Computed values

VBiC2 in P3m1, nanosheet, 1-layer-thick film / vdW-DF-C09 (remark: doubtful) / work function 4.3 eV
Al8CuCoRu2 in P4/mmm / LDA / DOS near EF (about ±0.4 eV) 0.403 states/eV per atom
In4S3 in Pnnm / SevenNet-0 (machine-learned potential) / G_Hill 11.47 GPa / E_VRH 29.87 GPa / highest Γ-point phonon frequency of the simulation cell 253.0 cm^-1
fcc metallic lead, (001) face, 14.8-Å-thick slab / EAM (force field) / specific surface energy 0.6 J m⁻² [experiment: Pb (Fm-3m): mean surface energy 0.56 J/m² (generally measured just below the melting point)]
InAlPSb in R3m, neutral P vacancy, 28-atom cell / r2SCAN (remark: doubtful) / calculated maximum bandgap in the neighbourhood of the Fermi energy 0.406 eV
Sn4TeSSe2, nanosheet / HSE06@PBE / calculated energy band gap 0.7 eV
Ag6Au in R-3, (11-20) face, 11.4-Å-thick slab / PBEsol / DOS near EF (about ±0.2 eV) 0.284 states/eV per atom
Ta2Zr3C5 in C2/m, neutral C vacancy defect (site 2 of 3), pure-element reservoirs, 30-atom supercell / PBE / E_form 0.5 eV